Computed values

Q: What does DFT-HSE06 give for substitutional F at the O site in low-density amorphous InGaZnO4 (ρ = 5.24 g/cm³) (remark: a learned potential made the glass; not checked against measurements; a lower hop is often missed; one hop doesn't show how mobile it is)?
A: The σ_site of the lowest single-jump barrier for F migration, charge +1 is 0.71 eV.